Calculated properties

[r2SCAN on r2SCAN+rVV10 geometries] Sc in place of Al at the 180° domain wall on (21-30) in wurtzite AlN, an IDB* with a kink every 2½ cells, whose step moves those kinks, charge 0, one defect per 82 Å² of wall (remark: not checked against measurements): activation energy for the domain wall to step through the defect (easier direction) = 0.853 eV, domain-wall step barrier through the defect, harder direction = 0.864 eV, ΔE_barrier for the DW to pass the defect, overall, easier direction = 1.118 eV, ΔE_barrier for the DW to pass the defect, overall, harder direction = 1.173 eV, barrier to domain-wall motion in the defect-free reference, same wall area = 1.027 eV
[HSE06 on r2SCAN+rVV10 geometries] Mg_Al substitutional defect at the 180° DW on (21-30) in wz-AlN, IDB* inversion domain boundary, kinks every 2½ unit cells, wall step by motion of these kinks, defect charge -1, 1 defect per 123 Å² of wall (remark: not checked against measurements; uncorrected for its images' field, which can attract the wall): activation energy for the domain wall to step through the defect (easier direction) = 1.200 eV, domain-wall step barrier through the defect, harder direction = 1.208 eV, ΔE_barrier for the DW to pass the defect, overall, easier direction = 1.566 eV, ΔE_barrier for the DW to pass the defect, overall, harder direction = 1.603 eV
[r2SCAN+rVV10] a vacancy of O at the 180° domain wall on (010) in polar orthorhombic (Pca21) HfO2, with the tetragonal pattern reversed and the polar layers in register, which is locally Pbca, charge 0, defect at (0.25, 0.25, 0.25) of the non-polar parent's cell, 4-fold O site, one defect per 53 Å² of wall, wall moving with oxygen staying in its cation tetrahedron (remark: not checked against measurements): activation energy for the domain wall to step through the defect (easier direction) = 2.116 eV, domain-wall step barrier through the defect, harder direction = 2.117 eV, ΔE_barrier for the DW to pass the defect, overall, easier direction = 2.138 eV, ΔE_barrier for the DW to pass the defect, overall, harder direction = 2.144 eV, barrier to domain-wall motion in the defect-free reference, same wall area = 2.124 eV
[LDA on r2SCAN+rVV10 geometries] La_Zn substitutional defect at the 180° DW on (21-30) in wz-ZnO, IDB* inversion domain boundary, kinks every 2½ unit cells, wall step by motion of these kinks, defect charge +1, 1 defect per 89 Å² of wall (remark: not checked against measurements; uncorrected for its images' field, which can attract the wall): activation energy for the domain wall to step through the defect (easier direction) = 0.259 eV, domain-wall step barrier through the defect, harder direction = 0.268 eV, ΔE_barrier for the DW to pass the defect, overall, easier direction = 0.645 eV, ΔE_barrier for the DW to pass the defect, overall, harder direction = 0.681 eV
[PBEsol on r2SCAN+rVV10 geometries] Ag in place of Li at the 180° domain wall on (11-20) in R3c LiNbO3, the Y wall, charge 0, defect at (0.25, 0.25, 0.25) of the non-polar parent's rhombohedral cell, one defect per 82 Å² of wall (remark: not checked against measurements): activation energy for the domain wall to step through the defect (easier direction) = 0.049 eV, domain-wall step barrier through the defect, harder direction = 0.140 eV, ΔE_barrier for the DW to pass the defect, overall, easier direction = 0.272 eV, ΔE_barrier for the DW to pass the defect, overall, harder direction = 0.273 eV, barrier to domain-wall motion in the defect-free reference, same wall area = 0.172 eV
[LDA on r2SCAN+rVV10 geometries] Hf in place of Zr at the 180° domain wall on (010) in polar orthorhombic (Pca21) ZrO2, with the tetragonal pattern kept and the polar layers in register, charge 0, defect at (0, 0, 0) of the non-polar parent's cell, one defect per 54 Å² of wall, wall moving with oxygen staying in its cation tetrahedron (remark: not checked against measurements): activation energy for the domain wall to step through the defect (easier direction) = 0.156 eV, domain-wall step barrier through the defect, harder direction = 0.199 eV, ΔE_barrier for the DW to pass the defect, overall, easier direction = 0.217 eV, ΔE_barrier for the DW to pass the defect, overall, harder direction = 0.222 eV, barrier to domain-wall motion in the defect-free reference, same wall area = 0.174 eV
[LDA on r2SCAN+rVV10 geometries] O in place of N at the 180° domain wall on (21-30) in wurtzite AlN, an IDB* with a kink every 2½ cells, whose step moves those kinks, at +2% biaxial strain across the polar axis, charge +1, one defect per 82 Å² of wall (remark: not checked against measurements; uncorrected for its images' field, which can attract the wall): activation energy for the domain wall to step through the defect (easier direction) = 0.625 eV, domain-wall step barrier through the defect, harder direction = 0.625 eV, ΔE_barrier for the DW to pass the defect, overall, easier direction = 0.897 eV, ΔE_barrier for the DW to pass the defect, overall, harder direction = 0.945 eV
[HSE06 on r2SCAN+rVV10 geometries] Ti_Zn substitutional defect at the 180° DW on (21-30) in wz-ZnO, IDB* inversion domain boundary, kinks every 2½ unit cells, wall step by motion of these kinks, defect charge +2, 1 defect per 89 Å² of wall (remark: not checked against measurements; uncorrected for its images' field, which can attract the wall): activation energy for the domain wall to step through the defect (easier direction) = 0.256 eV, domain-wall step barrier through the defect, harder direction = 0.262 eV, ΔE_barrier for the DW to pass the defect, overall, easier direction = 0.632 eV, ΔE_barrier for the DW to pass the defect, overall, harder direction = 0.634 eV
[r2SCAN+rVV10] Si(Hf) substitutional point defect at the 180° domain wall with (010) wall plane in FE orthorhombic Pca2_1 Hf0.5Zr0.5O2, tetragonal distortion pattern retained, polar layers in registry, cations ordered in alternating (001) planes, q = 0, defect at fractional coordinates (0, 0, 0) of the nonpolar parent, 53 Å² of wall per defect, wall migration without O atoms leaving their cation tetrahedra (remark: not checked against measurements; the defect partly reverses its neighbours): activation energy for the domain wall to step through the defect (easier direction) = 0.051 eV, domain-wall step barrier through the defect, harder direction = 0.494 eV, ΔE_barrier for the DW to pass the defect, overall, easier direction = 1.128 eV, ΔE_barrier for the DW to pass the defect, overall, harder direction = 1.128 eV
[r2SCAN on r2SCAN+rVV10 geometries] H in place of O at the 180° domain wall on (010) in polar orthorhombic (Pca21) HfO2, with the tetragonal pattern reversed and the polar layers in register, which is locally Pbca, charge +1, defect at (0.25, 0.75, 0.25) of the non-polar parent's cell, 3-fold O site, one defect per 53 Å² of wall, wall moving with oxygen crossing the cation plane (remark: not checked against measurements; uncorrected for its images' field, which can attract the wall): activation energy for the domain wall to step through the defect (easier direction) = 0.808 eV, domain-wall step barrier through the defect, harder direction = 0.901 eV, ΔE_barrier for the DW to pass the defect, overall, easier direction = 1.014 eV, ΔE_barrier for the DW to pass the defect, overall, harder direction = 1.015 eV
[PBEsol on r2SCAN+rVV10 geometries] Bi_Ba substitutional defect at the 180° DW on (100) in tetragonal BaTiO3, a and b fixed to the SrTiO3 lattice, q = +1, defect site (0, 0, 0) in the paraelectric reference cell, 65 Å² of wall per defect, wall kept planar as it moves (remark: not checked against measurements; the defect partly reverses its neighbours; uncorrected for its images' field, which can attract the wall): activation energy for the domain wall to step through the defect (easier direction) = 0.150 eV, domain-wall step barrier through the defect, harder direction = 0.501 eV, ΔE_barrier for the DW to pass the defect, overall, easier direction = 0.510 eV, ΔE_barrier for the DW to pass the defect, overall, harder direction = 0.511 eV
[r2SCAN+rVV10] wurtzite AlN with an aluminum vacancy at a 180° domain wall on the (10-10) plane, zigzag IDB*, defect charge -3 e, 1 defect/185 Å² of domain wall, wall constrained to stay flat while moving (remark: not checked against measurements; uncorrected for its images' field, which can attract the wall): activation energy for the domain wall to step through the defect (easier direction) = 4.084 eV, domain-wall step barrier through the defect, harder direction = 5.132 eV, ΔE_barrier for the DW to pass the defect, overall, easier direction = 6.748 eV, ΔE_barrier for the DW to pass the defect, overall, harder direction = 6.748 eV